| crystal | space group | method | B0 [GPa] |
|---|---|---|---|
| Ta4CoW5 | #123 | PET-OMat-S (machine-learned potential) | 241 |